{"compound": "tetragonal Sc3VO", "space_group": "P4/mmm, tetragonal", "method": "r2SCAN meta-GGA", "width of the photon-energy interval showing hyperbolic behaviour [eV]": 0.00, "C*": 2, "perceptual lightness L*": 74, "colour coordinate a*": 2, "yellowness (b*)": 2, "minimum plasma energy over polarizations [eV]": 1.32}
{"compound": "cubic MgIn", "space_group": "Fd-3m, cubic", "method": "r2SCAN meta-GGA", "width of the photon-energy interval showing hyperbolic behaviour [eV]": 0.00, "C*": 3, "perceptual lightness L*": 93, "colour coordinate a*": 3, "yellowness (b*)": -2, "minimum plasma energy over polarizations [eV]": 8.69}